Relaxed structures from a DFT study of a Si dangling bond (backed by three Si) near the interface of HfO2 on Si(001)

They can include metastable forms and reference structures, such as a clean host or a free molecule. Learned potentials proposed many of the starting structures, and made any amorphous part.

A reaction's end (H5Hf39O90Si104, charge -1), relaxed in HSE06:
238
Lattice="10.8885 0 0 0 10.8885 0 -0.3885 -0.5417 31.6355" pbc="T T T"
O 1.312 9.267 0.218
H 8.542 0.839 0.272
O 1.129 4.087 0.303
Si 7.296 3.079 0.396
Si 7.593 8.353 0.397
Si 0.172 10.421 0.418
Si 5.326 10.685 0.463
Si 2.378 3.058 0.555
Si 5.797 4.93 0.7
Si 10.802 5.125 0.674
Si 2.366 8.138 0.743
Si 1.21 1.28 1.681
Si 9.297 9.45 1.692
Si 6.495 1.369 1.816
Si 9.128 3.915 1.766
Si 3.937 4.102 1.934
Si 6.645 6.752 1.892
Si 3.89 9.459 1.9
Si 1.081 6.678 2.001
Si 7.956 -0.029 3.083
Si 10.628 2.584 3.067
Si 2.511 -0.019 3.183
Si 8.014 5.395 3.231
Si 5.25 8.087 3.233
Si 10.577 8.11 3.204
Si 5.165 2.63 3.269
Si 2.538 5.398 3.293
Si 9.312 1.277 4.512
Si 1.113 3.966 4.498
Si 6.585 4.029 4.545
Si 1.112 9.485 4.513
Si 6.631 9.491 4.511
Si 3.83 1.291 4.622
Si 9.323 6.74 4.622
Si 3.872 6.771 4.623
Si 5.253 -0.069 5.903
Si 10.655 -0.063 5.902
Si 2.461 2.66 5.93
Si 7.964 2.66 5.88
Si 5.235 5.379 5.936
Si 10.711 5.362 5.908
Si 2.479 8.14 5.912
Si 7.947 8.127 5.916
Si 9.325 4.018 7.249
Si 1.117 1.298 7.276
Si 6.605 1.303 7.268
Si 3.853 4.021 7.284
Si 1.161 6.739 7.285
Si 6.593 6.765 7.271
Si 3.874 9.474 7.258
Si 9.311 9.468 7.287
Si 2.515 -0.049 8.601
Si 5.236 2.659 8.631
Si 10.671 2.674 8.63
Si 7.977 5.401 8.592
Si 5.219 8.109 8.624
Si 10.675 8.101 8.638
Si 7.954 -0.056 8.65
Si 2.521 5.391 8.664
Si 6.62 4.057 9.95
Si 3.854 1.296 9.986
Si 9.326 1.322 9.994
Si 1.144 4.018 10.012
Si 9.319 6.729 9.999
Si 3.899 6.75 10.016
Si 1.178 9.474 9.965
Si 6.567 9.465 9.998
Si 10.727 -0.032 11.316
Si 7.985 2.729 11.319
Si 2.532 8.13 11.343
Si 7.915 8.067 11.335
Si 5.198 -0.058 11.358
Si 2.512 2.652 11.368
Si 5.275 5.376 11.354
Si 10.69 5.389 11.381
Si 6.556 1.406 12.603
Si 9.324 9.47 12.564
Si 3.906 4.009 12.696
Si 1.211 6.751 12.7
Si 1.166 1.301 12.769
Si 9.335 4.038 12.769
Si 6.597 6.709 12.781
Si 3.855 9.464 12.766
Si 7.965 0.025 13.787
Si 10.664 8.13 13.936
Si -0.15 2.709 14.14
Si 5.248 2.68 14.102
Si 2.62 5.396 14.062
Si 5.197 8.067 14.118
Si 2.519 -0.05 14.169
Si 7.973 5.358 14.181
Si 6.662 9.576 15.136
Si 9.226 1.298 15.278
Si 9.447 6.754 15.393
Si 1.095 9.4 15.407
Si 3.946 1.289 15.531
Si 1.289 4.079 15.483
Si 6.568 4.014 15.576
Si 3.9 6.699 15.602
Si 8.103 8.341 16.423
Si 1.966 7.595 16.625
Si 10.313 10.589 16.555
Si 5.536 -0.021 16.728
Si 7.664 2.285 16.743
Si 0.316 5.846 16.695
Si 2.894 2.949 16.85
Si 5.12 5.194 17.085
O 9.165 9.48 17.191
O 6.62 1.106 17.284
O 6.973 7.661 17.327
O 4.008 4.005 17.522
H 8.363 2.826 17.933
O 10.588 0.404 18.017
H 2.179 8.018 18.027
O 4.995 9.907 17.956
O 2.307 2.291 18.216
O -0.037 5.403 18.205
O 5.703 5.755 18.506
Hf 5.98 8.004 19.037
Hf 9.231 10.235 19.318
O 7.728 8.976 19.41
Hf 1.008 1.405 19.46
O 1.693 10.311 19.549
O 3.921 7.918 19.588
Hf 3.702 10.028 19.724
O 10.583 2.843 19.786
O 8.096 0.904 19.898
O 4.355 1.089 19.945
O 8.594 6.145 19.868
Hf 10.131 4.861 19.975
O 5.997 3.027 20.073
Hf 3.969 3.194 20.262
O 10.117 8.761 20.327
O 2.513 4.59 20.501
Hf 6.854 4.96 20.482
O 5.514 9.751 20.628
O 8.531 3.782 20.679
O 6.531 7.118 20.73
O 10.503 0.388 20.778
Hf 6.265 0.91 20.804
O 2.113 2.01 21.052
O 4.841 5.077 21.083
Hf 3.369 6.647 21.164
Hf 8.384 7.862 21.184
Hf 9.234 2.013 21.399
O 0.364 5.301 21.547
Hf 0.877 9.602 21.49
O 1.547 7.669 21.584
O 2.967 10.096 21.64
O 7.656 9.903 21.891
O 7.343 1.935 22.221
O 4.06 2.908 22.269
Hf 1.681 3.843 22.299
O 4.452 7.703 22.348
O 9.168 6.389 22.435
O 6.93 4.958 22.522
O -0.199 2.846 22.561
O 5.255 0.487 22.658
Hf 3.207 0.882 22.77
Hf 5.725 9.153 22.795
O 3.06 5.469 22.95
O 10.238 8.773 22.876
Hf 0.191 6.798 23.014
O 7.443 7.985 23.248
O 1.127 -0.19 23.256
Hf 5.037 4.567 23.259
O 9.279 0.783 23.406
O 2.06 2.298 23.682
Hf 8.653 9.782 23.73
Hf 7.879 6.032 24.046
Hf 0.24 1.516 24.108
Hf 6.806 1.515 24.145
O 0.895 5.078 24.073
O 1.671 7.768 24.35
O 5.966 3.259 24.425
O 6.732 10.386 24.415
O 3.347 -0.21 24.518
O 5.783 6.025 24.534
O 5.02 8.644 24.789
O 9.971 6.681 24.852
Hf 2.643 6.035 24.977
O 3.71 4.301 25.118
O 8.59 4.45 25.252
Hf 1.703 9.613 25.288
O 0.29 2.895 25.558
O 5.181 1.352 25.661
O 8.895 9.646 25.719
O 0.767 0.437 25.798
O 8.022 1.549 25.793
Hf 10.565 4.843 25.798
O 7.7 7.084 25.849
Hf 4.795 10.306 25.977
Hf 5.726 7.29 26.122
Hf 4.446 3.042 26.432
O 3.702 6.9 26.483
O 1.46 5.719 26.575
Hf 9.458 7.806 26.585
O 0.391 8.747 26.723
O 3.071 9.557 26.813
Hf 7.87 3.315 26.915
O 6.014 4.196 26.934
O 6.26 9.205 27.078
Hf 8.072 -0.122 27.36
Hf 0.544 1.863 27.381
O 2.575 2.722 27.356
O 9.852 3.438 27.385
O 9.949 6.036 27.53
O 9.879 0.54 27.877
O 4.58 0.314 28.026
O 7.195 1.711 28.085
O 6.163 6.742 28.126
Hf 2.449 6.732 28.157
O 8.977 8.943 28.217
O 1.493 0.265 28.558
O 3.758 5.282 28.614
Hf 0.009 9.745 28.68
O 4.801 2.952 28.788
O 7.888 4.36 28.766
Hf 5.915 4.899 28.938
Hf 3.184 10.009 28.885
Hf 10.192 4.681 29.047
O 1.681 8.509 29.014
O 0.611 3.026 29.093
O 6.981 -0.462 29.217
Hf 2.588 3.647 29.173
O 1.303 5.411 29.205
O 4.327 8.374 29.175
Hf 6.317 8.484 29.206
Hf 5.78 1.222 29.394
O 7.448 7.353 30.499
O 10.313 10.196 30.516
O 4.406 -0.098 30.654
O 2.776 2.451 30.768
O 5.269 4.953 30.813
O 9.823 5.157 30.921
H 8.397 0.073 31.236
H 2.64 6.926 31.225
O 6.033 8.978 31.591
